Q: What does DFT-HSE06 give for the (100) monoclinic Au3InSbBi surface (space group P21/m) (14.8 Å film)?
A: The N(E) within ~0.2 eV of E_F is 0.340 states/eV per atom.

Task: estimate the r2SCAN+D3(BJ)-ATM result for the (010) monoclinic CuSr2 surface (space group C2/m) (8.6 Å film).
Answer: N(E) within ~0.2 eV of E_F 0.910 states/eV per atom